Computed values

Formula & Symmetry & Case & Theory & Remark & E$_{surf}$ [J/m2] & measured \\
\hline
RbFe$_{2}$As$_{2}$ & I4/mmm, no. 139 & (101) face, 7.2 Å slab & DFT (PBE) & doubtful: it includes the strain energy of another functional's geometry & 0.77 & - \\
D022-TiGa3 & I4/mmm & (100) surface, 3.7 Å film & DFT (PBE) & doubtful: it includes the strain energy of another functional's geometry & 1.44 & - \\
orthorhombic RuB$_{2}$ & - & (100) face, 8.6 Å slab & MACE-MPA-0 (machine-learned potential) & - & 2.39 & - \\
face-centered cubic Cu & - & (111) face, 12.6 Å slab & rSCAN & - & 1.50 & Cu (Fm-3m): mean surface energy 1.67 J/m² \\
LaIrP & I4$_{1}$md, no. 109 & (110) face, 5.8 Å slab & DFT (r2SCAN) & - & 1.13 & - \\
TaNi$_{3}$ & Pmmn, no. 59 & (100) face, 6.3 Å slab & SevenNet-l3i5 (machine-learned potential) & - & 1.65 & - \\
HfTiO$_{4}$ & Pmn2$_{1}$, no. 31 & (100) face, 5.8 Å slab & PBEsol+U & doubtful: it includes the strain energy of another functional's geometry & 0.48 & - \\
orthorhombic NiGe & Pnma, no. 62 & (010) face, 6.9 Å slab & WC & doubtful: it includes the strain energy of another functional's geometry & 1.69 & - \\